{"compound": "Y32RhBi15Sb16", "space_group": "Pm-3m", "system": "(100) surface", "method": "r2SCAN", "remark": "on the Y8RhBi6Sb side of (100), next to Rh and Y", "E_a(N2(g) dissociative adsorption, r2SCAN) [eV]": 0.02, "energy barrier for N2 dissociation from the molecularly adsorbed state (r²SCAN) [eV]": 1.11, "E_FS(N2 dissociation, adjacent fragments, r²SCAN) [eV]": -1.32}